DFT results

Fd-3m La2Hf2O7(110) on I-42m Cu2HgGeS4(110); r²SCAN+rVV10; separation work: 0.553 J/m^2; closest atomic contact across the interface: 1.90 Å; interfacial dipole energy: -1.29 eV
tetragonal TiAl(001)/L12 VIr₃(111) interface, lattice match 4; r²SCAN+rVV10; separation work: 5.82 J/m^2; closest atomic contact across the interface: 2.44 Å; ΔΦ (film relative to the substrate): -0.901 eV
cubic Laves phase ScNi₂(111)/fcc Cu(111) interface; r²SCAN+rVV10; separation work: 3.93 J/m^2; closest atomic contact across the interface: 2.45 Å; ΔΦ (film relative to the substrate): -0.221 eV
P63/mmc Pm(0001) on F-43m NiMnSb(111); r²SCAN+rVV10; separation work: 2.79 J/m^2; closest atomic contact across the interface: 2.88 Å; ΔΦ (film relative to the substrate): -0.425 eV
cubic K₂Pt(110)/cubic Y₂O₃(110) interface; r²SCAN+rVV10; separation work: 1.01 J/m^2; closest atomic contact across the interface: 2.57 Å; interfacial dipole energy: -0.217 eV
cubic Ta₃Al₂C(100)/pyrochlore Bi₂Ir₂O₇(100) interface; r²SCAN+rVV10; separation work: 5.50 J/m^2; closest atomic contact across the interface: 1.76 Å; ΔΦ (film relative to the substrate): -0.265 eV
hexagonal AuSn(0001)/fcc Pt(111) interface; r²SCAN+rVV10; separation work: 2.85 J/m^2; closest atomic contact across the interface: 2.68 Å; ΔΦ (film relative to the substrate): -1.45 eV
fcc Pb(111)/tetragonal Hf₅Te₄(110) interface, lattice match 2; r²SCAN+rVV10; separation work: 0.880 J/m^2; closest atomic contact across the interface: 3.06 Å; ΔΦ (film relative to the substrate): 0.345 eV